HSE predicts that Al on Si's site next to Au on Si's site in diamond cubic Si [Fd-3m] (charge +1, spin 1/2, about Cs symmetry, nucleus: Si with 3 Si at 2.34 to 2.36 Å and 1 Al at 2.42 Å, 6.13 Å from the atom with the most spin) (remark: the isotropic part lacks core polarization) has an eigenvalue of A(²⁹Si) closest to zero of -10.5 MHz, a ²⁹Si A-tensor principal component of second-largest magnitude of -10.6 MHz and a ²⁹Si A-tensor eigenvalue of greatest magnitude of -27.7 MHz.

HSE gives a carbon self-interstitial in 4H-SiC (4H polytype, charge 0, spin 1, about Cs symmetry, nucleus: Si with 4 C at 1.78 to 1.89 Å, 2.64 Å from the atom with the most spin) (remark: the isotropic part lacks core polarization) an eigenvalue of A(²⁹Si) closest to zero of -47.1 MHz, a ²⁹Si A-tensor principal component of second-largest magnitude of -47.4 MHz and a ²⁹Si A-tensor eigenvalue of greatest magnitude of -61.5 MHz.

HSE predicts that a boron substitutional on silicon complexed with a boron substitutional on silicon in β-Si3N4 (charge -1, spin 1/2, about Cs symmetry, nucleus: Si with 4 N at 1.73 to 1.76 Å, 3.28 Å from the atom with the most spin, mean of 4 alike) (remark: the isotropic part lacks core polarization) has an eigenvalue of A(²⁹Si) closest to zero of 1.64 MHz, a ²⁹Si A-tensor principal component of second-largest magnitude of 3.24 MHz and a ²⁹Si A-tensor eigenvalue of greatest magnitude of 3.30 MHz.

HSE predicts that a boron substitutional on silicon complexed with a nitrogen-site vacancy in sinoite (Si2N2O) (charge -1, spin 1/2, about C1 symmetry, nucleus: Si with 1 O at 1.65 Å, 2 N at 1.74 to 1.77 Å and 1 Si at 2.48 Å, 3.43 Å from the atom with the most spin) (remark: this charge is never the stable one; the isotropic part lacks core polarization) has an eigenvalue of A(²⁹Si) closest to zero of -454 MHz, a ²⁹Si A-tensor principal component of second-largest magnitude of -456 MHz and a ²⁹Si A-tensor eigenvalue of greatest magnitude of -514 MHz.

HSE gives an aluminum substitutional on silicon complexed with a fluorine interstitial defect in alpha-quartz SiO2 (charge -1, spin 1/2, about C1 symmetry, nucleus: Si with 4 O at 1.59 to 1.62 Å, 3.14 Å from the atom with the most spin) (remark: the isotropic part lacks core polarization) an eigenvalue of A(²⁹Si) closest to zero of -0.48 MHz, a ²⁹Si A-tensor principal component of second-largest magnitude of 0.94 MHz and a ²⁹Si A-tensor eigenvalue of greatest magnitude of 0.99 MHz.

HSE predicts that a germanium-site vacancy complexed with a silicon-site vacancy in zinc-blende Si0.5Ge0.5 [F-43m] (an ordered alloy, charge +1, spin 1/2, about Cs symmetry, nucleus: Si with 4 Ge at 2.40 Å, 11.74 Å from the atom with the most spin) (remark: rough, as it's sensitive to the k-mesh; the isotropic part lacks core polarization) has an eigenvalue of A(²⁹Si) closest to zero of -8.72 MHz, a ²⁹Si A-tensor principal component of second-largest magnitude of -9.36 MHz and a ²⁹Si A-tensor eigenvalue of greatest magnitude of -11.4 MHz.